Simulation summary

Formula	Space group	System	Functional	Remark	Result
ZrTiPdIn	P4mm, no. 99	(110) surface, slab thickness = 12.8 Å	HSE06	-	calculated band gap 0.00 eV
Ni<sub>3</sub>AgAl<sub>4</sub>	R3m, no. 160	(11-20) surface, slab thickness = 5.4 Å	PBEsol	-	mean distance to the nearest neighbour 2.511 Å; distance between the film's outermost nuclei 4.335 Å; shortest distance between two atoms 2.288 Å
Ga<sub>4</sub>P<sub>3</sub>Sb	I-42m, no. 121	neutral vacancy on the antimony sublattice (V<sub>Sb</sub>), 32-atom supercell	LDA	-	calculated widest gap near the Fermi level 0.270 eV; calculated gap between filled and empty levels 0.000 eV
TaPd<sub>2</sub>Zn	P4/mmm, no. 123	(110) surface, slab thickness = 8.0 Å	mBEEF	-	calculated band gap 0.00 eV
HgAlSCl	P3m1, no. 156	-	HSE06	-	calculated smallest direct gap 2.557 eV
TaFeB	P-62m, no. 189	-	vdW-DF-cx	-	density of states within about 0.2 eV of the Fermi level 0.621 states/eV per atom
Hf2Pt8AlNi5	Cm	middle pair	PBEsol	-	density of states within about 0.4 eV of the Fermi level 1.004 states/eV per atom; spin polarisation near the Fermi level -11.72 %; net spin moment of the cell 1.729 μB; largest spin moment on one atom 0.331 μB
Pb<sub>2</sub>CrReO<sub>6</sub>	Fm-3m, no. 225	-	PBEsol	doubtful	net moment 0.10 μB per atom
AgZnGa	I4mm	Al substituting for Zn, 1 in 9	LDA	doubtful: it includes the strain energy of another functional's geometry	substitution energy 0.04 eV
SrCa<sub>2</sub>Pd<sub>2</sub>	P4/mbm, no. 127	platinum-on-palladium substitution (Pt<sub>Pd</sub>), 1 out of 12	r²SCAN+rVV10	-	substitution energy -0.68 eV
ScSb<sub>3</sub>Se<sub>4</sub>Te<sub>2</sub>	Cm, no. 8	-	LDA	-	mean electron mass 0.23 electron masses
FeCo<sub>4</sub>	-	(0001)-cut slab, film thickness ~8 Å, {111}-oriented with respect to the parent cubic axes, Mn in place of the outermost Co	rev-vdW-DF2+SOC	-	net moment 2.24 μB per atom
TiSn<sub>3</sub>S<sub>7</sub>Se	Pm, no. 6	freestanding sheet, 1-layer-thick film	HSE06+D3	-	mean distance to the nearest neighbour 2.515 Å; height between the outermost atoms 3.077 Å; lattice constant a 3.606 Å; lattice constant b 12.59 Å
Mn<sub>2</sub>Pt<sub>5</sub>Zn	Pbam, no. 55	(100) surface, slab thickness = 5.4 Å	r2SCAN	-	surface energy 2.06 J/m²
Sn4BiTe5	I4/m	S substituting for Te (next to 1 Bi and 5 Sn), 1 in 15	PBEsol	-	density of states within about 0.4 eV of the Fermi level 0.366 states/eV per atom
In<sub>2</sub>HfSiO<sub>7</sub>	Cm, no. 8	germanium-on-indium substitution (Ge<sub>In</sub>), 1 out of 6	PBEsol	-	substitution energy 1.50 eV
MgSbSe<sub>2</sub>I	C2/m, no. 12	(100) surface, slab thickness = 13.2 Å	HSE06	-	electron affinity 4.37 eV
Ga2Al3As4Sb	Imm2	-	HSE06	-	calculated band gap 1.51 eV
IrPdZnSn	I-4m2, no. 119	(100) surface, slab thickness = 6.2 Å	LDA	-	work function 4.52 eV
NbPdSi	Pnma, no. 62	nickel-on-palladium substitution (Ni<sub>Pd</sub>), 1 out of 8	PET-OMat-S (machine-learned potential)	-	substitution energy 0.08 eV
W<sub>2</sub>B	I4/mcm, no. 140	iridium-on-tungsten substitution (Ir<sub>W</sub>), 1 out of 16	OFR2	-	density of states within about 0.4 eV of the Fermi level 0.492 states/eV per atom
WMo<sub>3</sub>Se<sub>6</sub>Te<sub>2</sub>	Imm2, no. 44	neutral tungsten on the tellurium site (W<sub>Te</sub>), 24-atom supercell	MS0	-	calculated gap between filled and empty levels 0.000 eV
Ag<sub>6</sub>Cu<sub>3</sub>AlIn<sub>2</sub>	C2/m, no. 12	-	MACE-MPA-0 (machine-learned potential)	-	bulk modulus 84 GPa
hexagonal Pt<sub>2</sub>Si	-	germanium-on-silicon substitution (Ge<sub>Si</sub>) (site 1 of 2), Ge doping level: 11.1%	r2SCAN	doubtful: the cells may differ in a second way, such as a distortion that only some of them made, so their differences needn't come from the stated change	density of states within about 0.4 eV of the Fermi level 0.168 states/eV per atom